First-principles data

Q: What does r2SCAN molecular dynamics give for the recoil ejection of MgF from the surface of MgO(100) slab, bare before O was replaced by 2 F at 2.8 per nm² (kick along the outward normal to the group MgF as a whole with ligands that it shared with its neighbours, which has 3 Mg-F and 1 F-Mg bonds to the surface and whose Mg is outermost, 1.41 nm² cell at 0 K) (remark: not checked against measurements)?
A: The estimated outward kinetic energy of the ejected MgF after a recoil of 15.66 eV is 0.42 eV.